Calculated properties

K2PbSSe (space group P2_1/m) / PET-OMat-S (machine-learned potential) (remark: without LO-TO splitting) / highest zone-center phonon: 275 cm⁻¹
Bi3NbO7 (space group C222_1), neutral V_O (site 3 of 5), supercell of 44 atoms / HSE06 hybrid DFT / calculated gap between filled and empty levels: 1.343 eV
Fe2Sn13 (space group P-1), (100) surface, film thickness 13.6 Å / r2SCAN meta-GGA / calculated band gap: 0.00 eV
chalcopyrite CdSnP2 (space group I-42d), Lu substituting for Sn, 1 in 8 / SOGGA / calculated widest gap near the Fermi level: 0.635 eV / calculated gap between filled and empty levels: 0.000 eV; vs experiment: undoped CdSnP2 (chalcopyrite, I-42d): band gap 1.17 eV (298 K, direct)